strontium lanthanum tin oxide (SrLa2SnO6) (R-3, rhombohedral) by LAK → harmonic average of the effective mass of holes over crystal directions 1.268 m₀
BaRu2SbP (I4mm) by HSE06 → K0 78 GPa
zirconium cobalt arsenide (ZrCo2As2) (P-3m1, trigonal), with the lattice vectors of ZrCo2P2 by HSE06 → computed band gap 0.00 eV
ReMo2Se4Te2 (P3m1) by LDA → magnetic moment 0.00 Bohr magnetons per atom
Hf2CSb (P63/mmc) by SevenNet-0 (machine-learned potential) → wavenumber of the lowest-lying optical phonon at the Brillouin zone centre (negative if imaginary) 41.79 cm⁻¹
molybdenum platinum sulfide (MoPt2S6) (C2/m, monoclinic) by rev-vdW-DF2 → formation energy per atom -0.46 eV/atom
Zr3Rh2Ga4 (P-6), at 16 GPa by rVV10 → computed band gap 0.00 eV
molybdenum manganese iridium germanide (MoMnIrGe) (F-43m, cubic) by SevenNet-l3i5 (machine-learned potential) → volume per atom 14.1 Å³/atom
epsilon-CoSi by MACE-MPA-0 (machine-learned potential) → volume per atom 10.7 Å³/atom
Cd2Hg3S2Se3 (Cm, monoclinic), (100) biaxial strain, ε = -1.2% by MACE-MPA-0 (machine-learned potential) → E_strain 1.558 meV/atom, mean biaxial stress (tension positive) -0.715 GPa
Nb3Ru intermetallic (Pm-3n, cubic), -0.5% [111] uniaxial strain by PBEsol → volume per atom 16.6 Å³/atom
Cd5ZnS4TeSe (Pm, monoclinic) by Stillinger-Weber (force field) → volume per atom 25.8 Å³/atom
aluminum hafnium niobium oxide (AlHf2NbO8) (I-4m2, tetragonal), (001) biaxial strain, ε = -2.4% by HSE06 → unit-cell edge length a 6.541 Å, c 6.492 Å, volumetric mass density 7.233 g/cm3, mean nearest-neighbour distance 1.823 Å, shortest O–neighbor distance in the first coordination shell 1.753 Å, largest O–ligand distance in the first coordination shell 1.805 Å
tungsten molybdenum selenide (W2MoSe6) (P-6m2, hexagonal), (0001) biaxial strain, ε = -1.5% by GW (G0W0@HSE06) → computed band gap 1.66 eV
SrTa2O6 (P4/mmm), +2% biaxial strain in the (001) plane by LDA (remark: doubtful) → harmonic average of the effective mass of holes over crystal directions 1.443 m₀
cesium manganese fluoride (Cs2MnF6) (P-3m1, trigonal), (0001) biaxial strain, ε = -2% by PBEsol (remark: doubtful) → me* 8.72 m₀
HfTa3Si2C6 (P3m1) by HSEsol → computed band gap 0.00 eV
lanthanum bismuth selenide (La3BiSe2) (P-3m1, trigonal), under 0.5 GPa pressure by PET-OMat-S (machine-learned potential) → volume per atom 30.8 Å³/atom
tin silicide (SnSi5) (R32, rhombohedral) by GLLB-SC → me* 0.28 m₀
Ge4Zn2O4Br3Cl (P1, triclinic), under 2 GPa pressure by BEEF-vdW → volume per atom 18.9 Å³/atom
Ag4Zn2SiGeSe4Te4 (C2, monoclinic) by HSE06 → average nearest-neighbor distance at the 4-coordinate Zn site 2.568 Å
BiSe2 (P-1), at 4 GPa by rVV10 → computed band gap 0.17 eV
CH7P7O4 (Pc, monoclinic), (100) biaxial strain, ε = +1% by HSE06+D3 → unit-cell edge length a 3.751 Å, lattice constant b 8.823 Å, c 17.44 Å, volumetric mass density 1.744 g/cm3, mean nearest-neighbour distance 1.481 Å, shortest P–neighbor distance in the first coordination shell 1.406 Å
HgCd3Se2Te2 (R3m, rhombohedral), (10-10) biaxial strain, ε = -2% by Stillinger-Weber (force field) → E_strain 6.664 meV/atom, mean biaxial stress (tension positive) -1.751 GPa